Computed values

At the RPBE ΔSCF on r2SCAN+rVV10 geometries level, a surface Ti atom (bonded to 8 Si, and to F of the adsorbate; 0.1 Å above the adsorbate-free surface's top heavy atom; one of 2 alike) beside intact adsorbed BF3 on bare C54-TiSi2(001) (coverage 0.64 per nm²) (remark: its lab check passed, but had no case like this; the thin slab distorts; the surface is metastable, as it has a lower form) shows a Ti 2p3/2 binding energy shift relative to the substrate peak of 0.72 eV. At the r2SCAN ΔSCF on r2SCAN+rVV10 geometries level, a surface Ti atom (bonded to 3 O, and to Cl of the adsorbate; 0.6 Å above the adsorbate-free surface's top heavy atom) beside adsorbed atomic Cl on TiN(111), with a full layer of O in the places of the next N, and H on one O in three (coverage 1.08 per nm²) (remark: its lab check passed, but had no case like this; an idealized termination; a bond of the surface opens) shows a Ti 2p3/2 binding energy shift relative to the substrate peak of 0.98 eV, an initial-state contribution to the Ti 2p3/2 core-level shift relative to the substrate peak of 1.40 eV and a screening component of the substrate-referenced titanium 2p3/2 binding-energy shift of -0.42 eV.